[r²SCAN+rVV10] Cu1 Rb1 S4 Y2 (No. 63): minimum energy separation to the next conduction band for states near the CBM = 0.00 eV, electron effective mass in the lightest direction = 0.33 m₀, effective electron mass m_n* in the direction of largest mass = 2.29 m₀, energy of the lowest opposite-spin conduction state above the conduction band minimum = 0.00 eV, interband spacing to the next-higher band at the electron band edge = 0.19 eV, smallest separation ΔE_min to the next band for near-edge hole states = 0.06 eV
[r²SCAN+rVV10] Lu2CdSe4 (Fd-3m): minimum energy separation to the next conduction band for states near the CBM = 1.26 eV, electron effective mass in the lightest direction = 0.21 m₀, effective electron mass m_n* in the direction of largest mass = 0.21 m₀, energy of the lowest opposite-spin conduction state above the conduction band minimum = 0.00 eV, interband spacing to the next-higher band at the electron band edge = 1.33 eV, smallest separation ΔE_min to the next band for near-edge hole states = 0.00 eV